- c-Si, Znᵢ, charge 0, atom: Zn with 10 Si at 2.45 to 2.77 Å, part of the defect: PBEsol ΔSCF on r2SCAN geometries (remark: such values missed their lab check, which had only other elements; one k-point can split like atoms by about 0.3 eV) Zn 2p XPS chemical shift vs. Zn on the Si site (q = -2) 1.58 eV
- low-density amorphous InGaZnO₄ (4.75 g/cm³), Zn atom (neighbours O at 1.84, 1.87 and 1.94 Å; nearest metal Ga at 2.71 Å; 2.36 Å from the defect) at an O vacancy (charge +2; the missing O was bonded to 1 In, 1 Ga and 1 Zn; nearest metals In at 2.3 Å, Zn at 2.4 Å, Ga at 2.7 Å, Zn at 2.9 Å and Zn at 3.5 Å): LAK ΔSCF on r2SCAN geometries (remark: not checked against measurements; a learned potential made the glass; includes a lasting rearrangement of the glass; without the cell's charged background, about 0.2 eV higher per unit of positive charge) ΔE_B(Zn 2p) with respect to the pristine-film Zn average 0.64 eV
- a-InGaZnO (In:Ga:Zn = 5:1:3), Zn atom (neighbours O at 1.90, 1.94, 1.99 and 2.02 Å; nearest metal Zn at 2.95 Å; 2.53 Å from the defect) at interstitial H (charge +1; as a hydroxyl; nearest metals Ga at 2.4 Å, Zn at 2.5 Å, Zn at 2.6 Å, Zn at 3.1 Å and Ga at 3.2 Å): LAK ΔSCF on r2SCAN geometries (remark: not checked against measurements; a learned potential made the glass; includes a lasting rearrangement of the glass; without the cell's charged background, about 0.2 eV higher per unit of positive charge) ΔE_B(Zn 2p) with respect to the pristine-film Zn average 0.04 eV
- amorphous Ga-Zn oxide (Ga:Zn = 1:2), Zn atom (with a share of the trapped electrons; neighbours O at 2.00, 2.02 and 2.07 Å; nearest metal Ga at 2.38 Å; 3.23 Å from the defect) at interstitial H (charge -1; as a hydroxyl; nearest metals Ga at 2.3 Å, Zn at 2.4 Å, Ga at 2.7 Å, Ga at 2.8 Å and Zn at 2.9 Å): HSE06 ΔSCF on r2SCAN geometries (remark: not checked against measurements; a learned potential made the glass; metals trap two of the electrons, and in HSE06 such forms are almost never as stable as charge +1; without the cell's charged background, about 0.2 eV higher per unit of positive charge) ΔE_B(Zn 2p) with respect to the pristine-film Zn average -0.42 eV
- a-InGaZnO (In:Ga:Zn = 1:3:6), Zn atom (neighbours O at 1.85, 1.90 and 1.93 Å; nearest metal Ga at 3.18 Å; 2.32 Å from the defect) at an O vacancy (charge +2; the missing O was bonded to 1 In and 2 Zn; nearest metals In at 2.1 Å, Zn at 2.3 Å, Zn at 3.0 Å, Ga at 3.3 Å and Zn at 3.4 Å): HSE06 ΔSCF on r2SCAN geometries (remark: not checked against measurements; a learned potential made the glass; without the cell's charged background, about 0.2 eV higher per unit of positive charge) ΔE_B(Zn 2p) with respect to the pristine-film Zn average 0.80 eV
- a-InGaZnO (In:Ga:Zn = 1:3:2), Zn atom (neighbours O at 2.01, 2.02, 2.06 and 2.23 Å; H at 1.78 Å; nearest metal In at 2.97 Å; 1.78 Å from the defect) at interstitial H (charge -1; as H on metal; nearest metals Zn at 1.8 Å, In at 1.9 Å, Ga at 2.7 Å, In at 3.2 Å and Ga at 3.2 Å): LAK ΔSCF on r2SCAN geometries (remark: not checked against measurements; a learned potential made the glass; usually not the lowest form at this charge; without the cell's charged background, about 0.2 eV higher per unit of positive charge) ΔE_B(Zn 2p) with respect to the pristine-film Zn average -0.42 eV
- a-InGaZnO (In:Ga:Zn = 1:1:2), Zn atom (neighbours O at 1.87, 1.87 and 2.07 Å; H at 1.81 Å; nearest metal In at 2.93 Å; 1.81 Å from the defect) at an O vacancy holding one H (charge +1; as H on metal; the missing O was bonded to 3 In and 1 Zn; nearest metals Zn at 1.9 Å, In at 2.2 Å, In at 2.3 Å, In at 2.7 Å and Zn at 3.6 Å): r2SCAN ΔSCF (remark: not checked against measurements; a learned potential made the glass; includes a lasting rearrangement of the glass; without the cell's charged background, about 0.2 eV higher per unit of positive charge) ΔE_B(Zn 2p) with respect to the pristine-film Zn average 0.55 eV
- a-InGaZnO (In:Ga:Zn = 3:1:2), Zn atom (neighbours O at 1.89, 1.98 and 2.01 Å; H at 1.72 Å; nearest metal Ga at 3.12 Å; 1.72 Å from the defect) at an O vacancy holding two H (charge 0; as two H on metals; the missing O was bonded to 1 In, 1 Ga and 2 Zn; nearest metals Zn at 1.9 Å, Ga at 1.9 Å, Zn at 2.2 Å, In at 2.8 Å and Ga at 3.4 Å): HSE06 ΔSCF on r2SCAN geometries (remark: not checked against measurements; a learned potential made the glass) ΔE_B(Zn 2p) with respect to the pristine-film Zn average -0.05 eV
- a-InGaZnO (In:Ga:Zn = 1:1:4), metal atom (of those within 4 Å) whose 1s level changes most at an O vacancy (charge +2): r2SCAN ΔSCF (remark: not checked against measurements; a learned potential made the glass; without the cell's charged background, about 0.2 eV higher per unit of positive charge; some sites include a lasting rearrangement of the glass) mean Zn 2p binding energy of the 7 sites bound to 3 O minus that of all Zn atoms in the defect-free film 0.87 eV, mean Zn 2p binding energy of the 4 sites bound to 4 O minus that of all Zn atoms in the defect-free film 0.39 eV
- amorphous gallium-zinc oxide (1:5 Ga:Zn), Zn atom (with a share of the trapped electrons; neighbours O at 1.88, 1.99 and 2.09 Å; nearest metal Zn at 2.49 Å; 1.83 Å from the defect) at an O vacancy (charge 0; the missing O was bonded to 1 Ga and 3 Zn; nearest metals Zn at 1.3 Å, Zn at 1.6 Å, Zn at 1.8 Å, Ga at 2.3 Å and Zn at 3.3 Å): HSE06 ΔSCF on r2SCAN geometries (remark: not checked against measurements; a learned potential made the glass) ΔE_B(Zn 2p) with respect to the pristine-film Zn average -0.32 eV
- amorphous InGa₃Zn₂O₈ with an amorphous HfO₂ overlayer, Zn atom (bonded to 1 F at 1.96 Å and 3 O at 2.02 to 2.04 Å; bonded to the added F; 2.3 Å into the amorphous InGa3Zn2O8 from the interface) at an O vacancy with added F (charge +1; 0.8 Å into the amorphous InGa3Zn2O8 from the interface) in a stack: PBEsol ΔSCF on HSE06 geometries (remark: atoms' shifts narrowly missed their lab check; one small model of the interface; includes a wider rearrangement of the stack) E_B − ⟨E_B⟩ for Zn 2p (average taken inside the amorphous InGa₃Zn₂O₈ without the defect) 0.55 eV, initial-state contribution to the Zn 2p core-level shift relative to the mean line position inside defect-free amorphous InGa₃Zn₂O₈ 0.31 eV, Zn 2p final-state shift, referenced to the mean peak position in the interior of the pristine amorphous InGa₃Zn₂O₈ 0.24 eV
- amorphous indium-zinc oxide (1:5 In:Zn), Zn atom (neighbours O at 1.92, 2.05 and 2.05 Å; H at 1.66 Å; nearest metal Zn at 2.72 Å; 1.66 Å from the defect) at an O vacancy holding one H (charge -1; as H on metal; the missing O was bonded to 1 In and 3 Zn; nearest metals Zn at 1.8 Å, Zn at 2.2 Å, In at 2.3 Å, Zn at 2.5 Å and Zn at 3.1 Å): LAK ΔSCF on r2SCAN geometries (remark: not checked against measurements; a learned potential made the glass; it may ionize in a larger cell; metals trap two of the electrons, and in HSE06 such forms are almost never as stable as charge +1; without the cell's charged background, about 0.2 eV higher per unit of positive charge) ΔE_B(Zn 2p) with respect to the pristine-film Zn average 0.36 eV
- amorphous indium-zinc oxide (1:3 In:Zn), Zn atom (neighbours O at 1.87, 1.97, 2.07 and 2.20 Å; nearest metal Zn at 2.70 Å; 2.6 Å from the defect) at an O vacancy (charge +2; the missing O was bonded to 1 In and 3 Zn; nearest metals Zn at 1.7 Å, In at 2.0 Å, Zn at 2.6 Å, Zn at 3.1 Å and Zn at 3.2 Å): LAK ΔSCF on r2SCAN geometries (remark: not checked against measurements; a learned potential made the glass; without the cell's charged background, about 0.2 eV higher per unit of positive charge) ΔE_B(Zn 2p) with respect to the pristine-film Zn average 0.54 eV
- amorphous In-Zn oxide (In:Zn = 1:1), Zn atom (neighbours O at 1.95, 1.98 and 2.12 Å; H at 1.63 Å; nearest metal In at 2.95 Å; 1.63 Å from the defect) at an O vacancy holding one H (charge +1; as H on metal; the missing O was bonded to 1 In and 3 Zn; nearest metals Zn at 1.9 Å, Zn at 2.0 Å, Zn at 2.1 Å, Zn at 2.7 Å and In at 3.0 Å): LAK ΔSCF on r2SCAN geometries (remark: not checked against measurements; a learned potential made the glass; includes a lasting rearrangement of the glass; without the cell's charged background, about 0.2 eV higher per unit of positive charge) ΔE_B(Zn 2p) with respect to the pristine-film Zn average 0.23 eV
- amorphous In-Ga-Zn oxide (In:Ga:Zn = 1:2:1), Zn atom (neighbours O at 1.90 and 1.90 Å; H at 1.61 Å; nearest metal Zn at 2.89 Å; 1.61 Å from the defect) at an O vacancy holding two H (charge 0; as two H on metals; the missing O was bonded to 1 Ga and 3 Zn; nearest metals Zn at 1.7 Å, Zn at 1.9 Å, Zn at 1.9 Å, Ga at 2.4 Å and In at 3.5 Å): LAK ΔSCF on r2SCAN geometries (remark: not checked against measurements; a learned potential made the glass; includes a lasting rearrangement of the glass) ΔE_B(Zn 2p) with respect to the pristine-film Zn average 0.48 eV
- a-InGaZnO (In:Ga:Zn = 5:1:6), Zn atom (with a share of the trapped electrons; neighbours O at 1.91, 2.00 and 2.04 Å; nearest metal In at 2.65 Å; 2.9 Å from the defect) at interstitial H (charge -1; as a hydroxyl; nearest metals Zn at 2.5 Å, In at 2.6 Å, In at 2.6 Å, Ga at 2.7 Å and Zn at 2.9 Å): HSE06 ΔSCF on r2SCAN geometries (remark: not checked against measurements; a learned potential made the glass; it may ionize in a larger cell; metals trap two of the electrons, and in HSE06 such forms are almost never as stable as charge +1; without the cell's charged background, about 0.2 eV higher per unit of positive charge) ΔE_B(Zn 2p) with respect to the pristine-film Zn average -0.59 eV
- rutile SnO2 [P42/mnm], Ta on Sn's site next to Zn on Sn's site, charge -1, atom: Zn with 6 O at 2.04 to 2.30 Å, part of the defect: HSE06 ΔSCF on r2SCAN geometries (remark: such values missed their lab check, which had only other elements) Zn 2p XPS chemical shift vs. Zn on the Sn site (q = -2) 0.90 eV
- amorphous In₃GaZn₂O₈ with an amorphous Al₂O₃ overlayer, Zn atom (bonded to 5 O at 1.95 to 2.26 Å; 4.8 Å into the amorphous In3GaZn2O8 from the interface) in a stack: HSE06 ΔSCF (remark: atoms' shifts narrowly missed their lab check; one small model of the interface) Zn 2p BE shift (reference: mean peak position inside the amorphous In₃GaZn₂O₈ film) 0.24 eV
- amorphous In-Ga-Zn oxide (In:Ga:Zn = 10:1:1), Zn atom (neighbours O at 1.89, 1.93, 1.95 and 2.24 Å; nearest metal In at 2.99 Å), defect-free, quenched sample 2: HSE06 ΔSCF on r2SCAN geometries (remark: not checked against measurements; a learned potential made the glass) ΔE_B(Zn 2p) with respect to the pristine-film Zn average 0.09 eV
- wurtzite ZnO, Sb_Zn, charge +3, atom: Zn with 3 O at 1.90 Å, 5.4 Å from the defect: r2SCAN ΔSCF (remark: such values missed their lab check, which had only other elements) Zn 2p XPS chemical shift relative to the defect-free host 1.66 eV, Zn 2p BE shift due to initial-state effects, relative to the perfect lattice 1.82 eV, core-hole screening component of the zinc 2p XPS chemical shift vs. the defect-free crystal -0.16 eV
- amorphous InGaZnO₄ with an amorphous Al₂O₃ overlayer, Zn atom (bonded to 4 O at 1.91 to 2.21 Å; 3.9 Å from the defect's centre; 1.8 Å into the amorphous InGaZnO4 from the interface) at an O vacancy with added 2 H (charge +4; 1.8 Å into the amorphous InGaZnO4 from the interface) in a stack: PBEsol ΔSCF on HSE06 geometries (remark: atoms' shifts narrowly missed their lab check; one small model of the interface; includes a wider rearrangement of the stack; atoms move off their sites; the passivant doesn't stay bonded at the defect; the defect has rebonded away from its first site) E_B − ⟨E_B⟩ for Zn 2p (average taken inside the amorphous InGaZnO₄ without the defect) 1.01 eV, initial-state contribution to the Zn 2p core-level shift relative to the mean line position inside defect-free amorphous InGaZnO₄ 0.88 eV, Zn 2p final-state shift, referenced to the mean peak position in the interior of the pristine amorphous InGaZnO₄ 0.13 eV
- a-InGaZnO (In:Ga:Zn = 2:1:2), Zn atom (neighbours O at 1.91, 1.99, 1.99 and 2.01 Å; nearest metal Zn at 2.83 Å; 3.65 Å from the defect) at interstitial H (charge +1; as a hydroxyl; nearest metals Zn at 2.5 Å, Zn at 2.5 Å, Zn at 2.5 Å, In at 2.6 Å and In at 2.7 Å): LAK ΔSCF on r2SCAN geometries (remark: not checked against measurements; a learned potential made the glass; the structure isn't a minimum in HSE06; without the cell's charged background, about 0.2 eV higher per unit of positive charge) ΔE_B(Zn 2p) with respect to the pristine-film Zn average -0.09 eV
- amorphous gallium-zinc oxide (1:1 Ga:Zn), Zn atom (neighbours O at 1.95, 2.05 and 2.15 Å; H at 1.56 Å; nearest metal Ga at 3.05 Å; 1.56 Å from the defect) at an O vacancy holding two H (charge 0; as two H on metals; the missing O was bonded to 2 Ga and 2 Zn; nearest metals Ga at 1.9 Å, Zn at 2.3 Å, Zn at 2.7 Å, Zn at 3.0 Å and Ga at 3.0 Å): r2SCAN ΔSCF (remark: not checked against measurements; a learned potential made the glass) ΔE_B(Zn 2p) with respect to the pristine-film Zn average -0.13 eV
- a-InGaZnO (In:Ga:Zn = 2:1:1), Zn atom (neighbours O at 1.87, 1.93 and 1.96 Å; nearest metal Zn at 3.13 Å; 2.93 Å from the defect) at interstitial H (charge +1; as a hydroxyl; nearest metals Zn at 2.3 Å, Ga at 2.4 Å, Zn at 2.9 Å, Zn at 3.0 Å and In at 3.0 Å): HSE06 ΔSCF on r2SCAN geometries (remark: not checked against measurements; a learned potential made the glass; the structure isn't a minimum in HSE06; without the cell's charged background, about 0.2 eV higher per unit of positive charge) ΔE_B(Zn 2p) with respect to the pristine-film Zn average 0.72 eV